Calculated properties

At the LDA level, Be<sub>3</sub>CdSSe<sub>3</sub> (R3m, #160) shows a lowest optical phonon frequency at Γ (imaginary shown as negative) of 85.73 1/cm, an average ε<sub>∞</sub> of 6.383, a directionally averaged long-wavelength refractive index of 2.526 and a n<sub>e</sub> − n<sub>o</sub> of -0.009.

According to optB88-vdW, SbVSe4 (P-6m2) has a net magnetic moment μ of 0.2 Bohr magnetons per atom.